LAK on r2SCAN geometries run on amorphous In-Ga-O with In:Ga = 1:5, O atom (bonded to 1 In and 2 Ga; 2.39 Å from the defect) at interstitial H (charge -1; as a hydroxyl; nearest metals Ga at 2.6 Å, Ga at 2.6 Å, Ga at 2.7 Å, Ga at 2.8 Å and Ga at 3.0 Å) (remark: such values missed their lab check; a learned potential made the glass; metals trap two of the electrons, and in HSE06 such forms are almost never as stable as charge +1; includes a lasting rearrangement of the glass) finished: electric quadrupole coupling constant C_Q of the O-17 nucleus = 5.55 MHz
HSE06 on r2SCAN geometries run on amorphous phase of In-Ga-Zn-O with 2:3:1 cation stoichiometry, O atom (bonded to 3 In and 1 Zn; to 2 In and 1 Zn without the defect; 3.17 Å from the defect) at an O vacancy holding one H (charge -1; as H on metal; the missing O was bonded to 1 In, 2 Ga and 1 Zn; nearest metals Ga at 1.6 Å, Ga at 1.8 Å, Zn at 2.5 Å, In at 2.8 Å and Ga at 3.3 Å) (remark: such values missed their lab check; a learned potential made the glass; metals trap two of the electrons, and in HSE06 such forms are almost never as stable as charge +1) finished: electric quadrupole coupling constant C_Q of the O-17 nucleus = 2.91 MHz
r2SCAN meta-GGA run on amorphous Ga2O3, O atom (bonded to 3 Ga; 2.82 Å from the defect) at interstitial H (charge -1; as a hydroxyl; nearest metals Ga at 2.4 Å, Ga at 2.5 Å, Ga at 2.6 Å, Ga at 2.6 Å and Ga at 2.9 Å) (remark: such values missed their lab check; a learned potential made the glass; metals trap two of the electrons; includes a lasting rearrangement of the glass) finished: electric quadrupole coupling constant C_Q of the O-17 nucleus = 5.26 MHz, asymmetry parameter of the nuclear quadrupole interaction = 0.38
HSE06 on r2SCAN geometries run on amorphous Ga-Zn oxide (Ga:Zn = 1:1), O atom (bonded to 2 Ga and 1 Zn; 3.45 Å from the defect) at interstitial H (charge -1; as a hydroxyl; nearest metals Zn at 2.4 Å, Zn at 2.5 Å, Ga at 2.6 Å, Ga at 2.7 Å and Zn at 2.7 Å) (remark: such values missed their lab check; a learned potential made the glass; metals trap two of the electrons; includes a lasting rearrangement of the glass) finished: electric quadrupole coupling constant C_Q of the O-17 nucleus = 4.44 MHz
r2SCAN meta-GGA run on amorphous phase of In-Ga-Zn-O with 2:1:2 cation stoichiometry, O atom (bonded to 1 In and 2 Ga; 2.94 Å from the defect) at an O vacancy holding one H (charge +1; as H on metal; the missing O was bonded to 2 In and 1 Zn; nearest metals In at 2.0 Å, Zn at 2.1 Å, In at 2.1 Å, Zn at 2.9 Å and Ga at 3.6 Å) (remark: such values missed their lab check; a learned potential made the glass) finished: electric quadrupole coupling constant C_Q of the O-17 nucleus = 4.89 MHz, asymmetry parameter of the nuclear quadrupole interaction = 0.34
LAK on r2SCAN geometries run on amorphous In-Zn-O with In:Zn = 5:1, O atom (bonded to 4 In at 2.11 to 2.33 Å), pristine, quenched model 6 (remark: such values missed their lab check; a learned potential made the glass) finished: electric quadrupole coupling constant C_Q of the O-17 nucleus = 2.29 MHz
HSE06 on r2SCAN geometries run on amorphous In-Ga-Zn oxide (In:Ga:Zn = 5:1:6), O atom (bonded to 3 In and 1 Zn; 2.44 Å from the defect) at an O vacancy (charge 0; the missing O was bonded to 3 In and 1 Zn; nearest metals Zn at 1.6 Å, In at 2.1 Å, In at 2.3 Å, In at 2.8 Å and In at 2.9 Å) (remark: such values missed their lab check; a learned potential made the glass) finished: electric quadrupole coupling constant C_Q of the O-17 nucleus = 2.88 MHz
r2SCAN meta-GGA run on amorphous In-Ga-O with In:Ga = 2:1, O atom (bonded to 3 In and 1 Ga; to 2 In and 1 Ga without the defect; 2.97 Å from the defect) at interstitial H (charge -1; as H on metal; nearest metals In at 1.9 Å, In at 1.9 Å, Ga at 2.6 Å, In at 3.2 Å and Ga at 3.3 Å) (remark: such values missed their lab check; a learned potential made the glass; usually not the lowest form at this charge; includes a lasting rearrangement of the glass) finished: electric quadrupole coupling constant C_Q of the O-17 nucleus = -2.15 MHz, asymmetry parameter of the nuclear quadrupole interaction = 0.52
LAK on r2SCAN geometries run on amorphous In-Zn-O with In:Zn = 1:2, O atom (bonded to 1 In and 3 Zn; 3.81 Å from the defect) at an O vacancy with one H 2.9 Å away (charge -1; as H on metal; the missing O was bonded to 4 Zn; the metals nearest to the vacant site are Zn at 1.5 Å, Zn at 1.6 Å, Zn at 1.8 Å, Zn at 2.3 Å and Zn at 3.2 Å) (remark: such values missed their lab check; a learned potential made the glass; it may ionize in a larger cell; metals trap two of the electrons, and in HSE06 such forms are almost never as stable as charge +1; the sign means little, as η is near 1) finished: electric quadrupole coupling constant C_Q of the O-17 nucleus = 2.53 MHz
r2SCAN meta-GGA run on amorphous In-Ga-Zn oxide (In:Ga:Zn = 1:3:2), O atom (bonded to 1 In and 2 Ga; 1.56 Å from the defect) at interstitial H (charge +1; as a hydroxyl; nearest metals Ga at 2.3 Å, Zn at 2.4 Å, Zn at 2.4 Å, Ga at 2.7 Å and Zn at 2.7 Å) (remark: such values missed their lab check; a learned potential made the glass; the sign means little, as η is near 1) finished: electric quadrupole coupling constant C_Q of the O-17 nucleus = -4.44 MHz, asymmetry parameter of the nuclear quadrupole interaction = 0.97
HSE06 on r2SCAN geometries run on amorphous Ga-Zn oxide (Ga:Zn = 2:1), O atom (bonded to 1 Ga and 2 Zn; 2.89 Å from the defect) at an O vacancy (charge +2; the missing O was bonded to 3 Ga; nearest metals Ga at 2.7 Å, Ga at 2.7 Å, Ga at 3.3 Å, Zn at 3.3 Å and Ga at 3.3 Å) (remark: such values missed their lab check; a learned potential made the glass) finished: electric quadrupole coupling constant C_Q of the O-17 nucleus = 4.84 MHz
HSE06 on r2SCAN geometries run on amorphous In-Ga-O with In:Ga = 1:2, O atom (bonded to 1 In and 3 Ga; to 2 In and 2 Ga without the defect; 3.79 Å from the defect) at an O vacancy (charge +2; the missing O was bonded to 2 In and 1 Ga; nearest metals In at 1.6 Å, Ga at 2.6 Å, In at 2.6 Å, Ga at 3.1 Å and Ga at 3.6 Å) (remark: such values missed their lab check; a learned potential made the glass; includes a lasting rearrangement of the glass) finished: electric quadrupole coupling constant C_Q of the O-17 nucleus = -3.47 MHz
HSE06 on r2SCAN geometries run on amorphous In-Ga-Zn oxide (In:Ga:Zn = 1:1:4), O atom (bonded to 2 In and 2 Zn; 3.69 Å from the defect) at interstitial H (charge +1; as a hydroxyl; nearest metals Zn at 2.4 Å, Ga at 2.4 Å, Zn at 2.6 Å, In at 2.7 Å and Ga at 3.3 Å) (remark: such values missed their lab check; a learned potential made the glass; includes a lasting rearrangement of the glass) finished: electric quadrupole coupling constant C_Q of the O-17 nucleus = -2.05 MHz
r2SCAN meta-GGA run on amorphous phase of In-Ga-Zn-O with 3:1:1 cation stoichiometry, O atom (bonded to 2 In and 1 Ga; 3.29 Å from the defect) at interstitial H (charge -1; as H on metal; nearest metals Zn at 1.6 Å, In at 2.0 Å, In at 2.7 Å, Ga at 3.1 Å and In at 3.4 Å) (remark: such values missed their lab check; a learned potential made the glass; usually not the lowest form at this charge) finished: electric quadrupole coupling constant C_Q of the O-17 nucleus = 5.52 MHz, asymmetry parameter of the nuclear quadrupole interaction = 0.32
LAK on r2SCAN geometries run on amorphous In-Ga-O with In:Ga = 1:1, O atom (bonded to 2 In and 1 Ga; 3.98 Å from the defect) at an O vacancy holding one H (charge -1; as H on metal; the missing O was bonded to 1 In and 2 Ga; nearest metals Ga at 1.6 Å, Ga at 1.6 Å, In at 2.3 Å, In at 3.4 Å and Ga at 3.6 Å) (remark: such values missed their lab check; a learned potential made the glass; metals trap two of the electrons, and in HSE06 such forms are almost never as stable as charge +1) finished: electric quadrupole coupling constant C_Q of the O-17 nucleus = 5.47 MHz
LAK on r2SCAN geometries run on amorphous In-Zn-O with In:Zn = 1:3, O atom (bonded to 4 Zn; 3.29 Å from the defect) at an O vacancy (charge 0; the missing O was bonded to 1 In and 3 Zn; nearest metals Zn at 1.5 Å, Zn at 1.5 Å, In at 2.1 Å, Zn at 2.5 Å and Zn at 3.0 Å) (remark: such values missed their lab check; a learned potential made the glass; it may ionize in a larger cell) finished: electric quadrupole coupling constant C_Q of the O-17 nucleus = -2.17 MHz